formula & space group & functional & result \\
\hline
SrLa$_{2}$TiO$_{6}$ & R-3 & LAK & ΔH$_{f}$ -3.56 eV/atom \\
HfCo$_{4}$Ga$_{3}$ & I4/mmm & PBEsol & atomic volume 12.3 A^3/atom \\